Simulation summary

formula & symmetry & case & functional & remark & ⁴⁵Sc principal hyperfine coupling constant (smallest in magnitude) [MHz] & scandium-45 principal hyperfine parameter of second-largest magnitude [MHz] & eigenvalue of the hyperfine matrix A(⁴⁵Sc) with the largest absolute value [MHz] & ⁴⁵Sc contact hyperfine coupling due to core spin polarization [MHz] \\
\hline
HfO2 & Pca21 & Sc on Hf's site next to Ta on Hf's site, charge +1, spin 1/2, about C1 symmetry, nucleus: Sc with 7 O at 2.10 to 2.30 Å, part of the defect, 2.15 Å from the atom with the most spin & HSE06 hybrid DFT & transition-metal guests' couplings missed their lab check; the electron may be partly the host's own & -14.5 & -14.9 & -15.7 & 1.53 \\